Computed values

[PBEsol] Tl4InI5, (010) film, about 10 Å thick, with Na for the outermost In: computed bandgap = 1.95 eV
[PBEsol] wolframite-type InVO₄ in P2/c, monoclinic, H_O (4-fold site), 1 in 32: total magnetic moment per cell = 0.996 μB, highest spin moment of any atom = 0.158 μB
[r²SCAN] Sc₆IrCo₅ in C2/m, monoclinic, Pt_Co (site 1 of 3), 1 in 15: D(E) averaged from about 0.4 eV below to about 0.4 eV above E_F = 0.428 states/eV per atom, spin polarisation in the vicinity of the Fermi level = 2.40 %, highest spin moment of any atom = 1.173 μB
[LDA] MnPt₂Cu₆(100) surface in C2/m, monoclinic, 10.5 Å film (remark: not the ground state): D(E) averaged from about 0.2 eV below to about 0.2 eV above E_F = 0.450 states/eV per atom, spin polarisation in the vicinity of the Fermi level = -7.55 %, highest spin moment of any atom = 3.463 μB
[r2SCAN+rVV10] Ir3NiSi2 in P-4m2, neutral Ni vacancy, 24-atom cell: D(E) averaged from about 0.4 eV below to about 0.4 eV above E_F = 0.629 states/eV per atom
[r2SCAN+rVV10] CaLaPt4In2 in P-6m2, Ag substituting for Pt (next to 3 Ca, 3 In, 1 La and 4 Pt), 1 in 16: D(E) averaged from about 0.4 eV below to about 0.4 eV above E_F = 0.426 states/eV per atom
[MACE-MPA-0 (machine-learned potential)] Sr₅Ca₂ in C2/m, monoclinic, neutral V_Sr (site 3 of 3), 28-atom cell, Ca-rich: formation energy E_f = 0.97 eV
[HSE06] Hf₅Zn₃(110) surface in P4/mmm, tetragonal, 11.3 Å film: D(E) averaged from about 0.2 eV below to about 0.2 eV above E_F = 0.631 states/eV per atom
[LDA] SnGe4C in Cm, (010) surface, 5.7 Å film: workfunction = 4.88 eV
[optB88-vdW] Ti₂Ir₃Sn₂(11-20) surface in R3m, rhombohedral, 6.6 Å film: D(E) averaged from about 0.2 eV below to about 0.2 eV above E_F = 0.572 states/eV per atom
[HSE12s] La₅RuSn₂(010) surface in Pbam, orthorhombic, 18.7 Å film (remark: doubtful: it includes the strain energy of another functional's geometry): E_surf = 0.85 J/m^2
[PET-MAD-S 1.6 (machine-learned potential)] KCuO₂(100) surface in Cmcm, orthorhombic, 11.2 Å film: E_surf = 0.30 J/m^2